{"compound": "Ag2Br6MnNa", "space_group": "R3, no. 146", "method": "r²SCAN+U+rVV10", "abs(CQ) for Mn [MHz]": 0.596, "highest ν_NQR(Mn) [MHz]": 0.175}
{"compound": "Ge2O7Rb6", "space_group": "P21/c, no. 14", "method": "r2SCAN", "stiffness matrix element C11 [GPa]": 58.6, "stiffness matrix element C12 [GPa]": 27.3, "stiffness matrix element C13 [GPa]": 24.7, "stiffness matrix element C22 [GPa]": 69.2, "stiffness matrix element C23 [GPa]": 28.9, "stiffness matrix element C33 [GPa]": 52.7}
{"compound": "RbSnP2S7", "space_group": "C2", "method": "r²SCAN+rVV10", "closest P–S contact distance [angstrom]": 2.01, "closest Sn–S contact distance [angstrom]": 2.67, "closest Rb–S contact distance [angstrom]": 3.46}
{"compound": "B2CuRu5Ta2", "space_group": "P4/mbm, no. 127", "method": "r2SCAN", "imaginary part of the dielectric constant due to interband transitions at 3 eV": 24, "imaginary part of the dielectric constant due to interband transitions at 5 eV": 13}
{"compound": "CSbScY2", "space_group": "P4/mmm, no. 123", "method": "r2SCAN", "imaginary part of the dielectric constant due to interband transitions at 3 eV": 8.5, "imaginary part of the dielectric constant due to interband transitions at 5 eV": 9.2}
{"compound": "Ag4Cl6FMn", "space_group": "F-43m, no. 216", "method": "HSE06", "calculated Eg (one spin channel) [eV]": 3.92}
{"compound": "Ag2O7V2", "space_group": "C2/m, no. 12", "method": "r2SCAN", "average Bader volume per Ag atom [Å^3]": 17.4, "average Bader volume per V atom [Å^3]": 7.6, "average Bader volume per O atom [Å^3]": 15.9}
{"compound": "Ti2Ni21B6", "space_group": "Fm-3m", "method": "r2SCAN", "magnetization [T]": 0.027, "DOS spin polarization at EF [%]": -8}
{"compound": "C2H10F7N2Ta", "space_group": "C2/c, no. 15", "method": "r²SCAN+rVV10", "stiffness matrix element C11 [GPa]": 29.1, "stiffness matrix element C12 [GPa]": 8.1, "stiffness matrix element C13 [GPa]": 19.1, "stiffness matrix element C22 [GPa]": 57.3, "stiffness matrix element C23 [GPa]": 26.7, "stiffness matrix element C33 [GPa]": 36.1}
{"compound": "FeGeTi", "space_group": "I4/mmm, no. 139", "method": "r2SCAN", "plasma frequency [eV]": 3.49, "root mean square (RMS) electron velocity on the Fermi surface [×10⁵ m/s]": 3.48, "ρ·λ [×10⁻¹⁶ Ω m²]": 14.9, "ωp,min [eV]": 3.37, "maximum Drude plasma frequency [eV]": 3.56, "ρ0λ along the best axis [×10⁻¹⁶ Ω m²]": 14.6}
{"compound": "Cu3B6O12·H2O", "space_group": "Fdd2", "method": "r²SCAN+U", "closest H–O contact distance [angstrom]": 0.96, "closest B–O contact distance [angstrom]": 1.46, "closest Cu–O contact distance [angstrom]": 1.91}
{"compound": "BaLaRhSr2", "space_group": "P4/mmm, no. 123", "method": "r2SCAN", "net magnetization [μ_B/atom]": 0.04}
{"compound": "P3S2Sc6Se", "space_group": "C2/m, no. 12", "method": "r2SCAN", "spectral width of the hyperbolic regime [eV]": 0.00, "⟨ε2^inter⟩ (800–2500 nm)": 3.7}
{"compound": "Fe5P3Zr", "space_group": "Pnma, no. 62", "method": "r2SCAN", "maximum spin moment within an atomic sphere [Bohr magnetons]": 2.76, "avg. spin splitting (VBM − 1 eV to VBM) [eV]": 0.011, "splitting between spin-up and spin-down bands averaged over the bottom 1 eV of empty states [eV]": 0.011, "maximal spin polarization P of the charge current [%]": 24}
{"compound": "La8Ag2Al", "space_group": "C2/m", "method": "r2SCAN", "La 5d projected DOS at the Fermi level (states/eV per La atom)": 0.99, "La 4f projected DOS at the Fermi level (states/eV per La atom)": 0.11, "Ag 4d projected DOS at the Fermi level (states/eV per Ag atom)": 0.065, "Al 3p projected DOS at the Fermi level (states/eV per Al atom)": 0.47}
{"compound": "orthorhombic N2SnZn", "space_group": "Pna21, no. 33", "method": "r2SCAN", "ΔE_hull [meV/atom]": 0.0, "cohesive energy per atom [eV/atom]": 3.67, "density [g/cm³]": 6.54, "formation energy with SOC [eV/atom]": -0.085}
{"compound": "Fr2H4Pd", "space_group": "P42/mnm, no. 136", "method": "r²SCAN+rVV10 shifted to the HSE06 gap", "ordinary-ray index of refraction at a wavelength of 589 nm": 1.84, "nc(589 nm)": 1.86}
{"compound": "ClH2Li", "space_group": "Amm2, no. 38", "method": "r²SCAN+rVV10 shifted to the HSE06 gap", "static index of refraction (electronic only)": 1.44, "high-frequency dielectric constant": 2.08, "589 nm refractive index": 1.46, "double refraction at long wavelengths": 0.042, "birefringence Δn at 589 nm": 0.043, "Abbe value": 54}
{"compound": "Nb3TiV8", "space_group": "P3m1, no. 156", "method": "r2SCAN", "imaginary part of the dielectric constant due to interband transitions at 0.5 eV": 87, "imaginary part of the dielectric constant due to interband transitions at 0.75 eV": 60, "imaginary part of the dielectric constant due to interband transitions at 1 eV": 51, "imaginary part of the dielectric constant due to interband transitions at 1.25 eV": 44, "imaginary part of the dielectric constant due to interband transitions at 1.5 eV": 44, "imaginary part of the dielectric constant due to interband transitions at 2 eV": 38}
{"compound": "Ca4Th3PuN8", "space_group": "R-3m", "method": "r²SCAN shifted to the HSE06 gap", "calculated onset–gap separation (E_onset − E_gap) [eV]": 0.04, "threshold energy for direct absorption of 10 per micrometer [eV]": 2.58, "direct contribution to the absorption coefficient at 589 nm [per μm]": 8.7, "ideal solar cell efficiency η (thickness L = 0.5 μm, direct absorption) [%]": 27.0}
{"compound": "Zr(SeO3)2", "space_group": "P21/c", "method": "r2SCAN", "electron effective mass for density of states calculations [mₑ]": 1.7, "electron effective density of states (Nc) at 300 K [per cm³]": 5.4e+19, "energy separation between the two lowest conduction bands [eV]": 0.00, "effective hole mass [mₑ]": 2.6, "hole density-of-states effective mass [mₑ]": 3.9, "hole effective density of states (Nv) at 300 K [per cm³]": 1.9e+20}
{"compound": "Au4In3SnSr2", "space_group": "P-4m2, no. 115", "method": "r2SCAN", "Re εr at 633 nm wavelength": -14, "ε″(633 nm)": 14}
{"compound": "Li2HgO2", "space_group": "I4/mmm", "method": "r²SCAN + SOC", "valence-band spin-splitting energy [meV]": 0.00, "coefficient α of the SOC-induced valence-band spin splitting [eV Å]": 0.00, "conduction band spin-splitting energy [meV]": 0.00, "conduction-band spin-splitting coefficient α [eV Å]": 0.00}
{"compound": "BaSn2Sb2", "space_group": "R-3m", "method": "r²SCAN+rVV10", "imaginary part of the dielectric constant due to interband transitions at 0.5 eV": 2.1, "imaginary part of the dielectric constant due to interband transitions at 0.75 eV": 2.3, "imaginary part of the dielectric constant due to interband transitions at 1 eV": 3.4, "imaginary part of the dielectric constant due to interband transitions at 1.25 eV": 5.2, "imaginary part of the dielectric constant due to interband transitions at 1.5 eV": 5.9, "imaginary part of the dielectric constant due to interband transitions at 2 eV": 13}